hybrid DFT (HSE06) gives Pt on Mg's site in MgO in Fm-3m (charge 0, spin 1, about Oh symmetry, nucleus: Mg with 6 O at 2.10 to 2.12 Å, 2.99 Å from the atom with the most spin, mean of 12 alike) (remark: the isotropic part lacks core polarization) a ²⁵Mg principal hyperfine coupling constant of smallest magnitude of 0.14 MHz, a ²⁵Mg principal hyperfine coupling constant of intermediate magnitude of 0.48 MHz and a ²⁵Mg HFC principal component A_ii (largest in magnitude) of 0.53 MHz.